First-principles data

Rh5Pt4Ga4 [I4/m]; r2SCAN; Ga 4p electron count per atom (filled states): 2.1; occupied Ga 4p band center relative to the Fermi level: -4.30 eV
C9H15BN8 [P-1]; r²SCAN+rVV10; hole eff. mass (2° from a): 12 m0; mh* (8° from c): 25 m0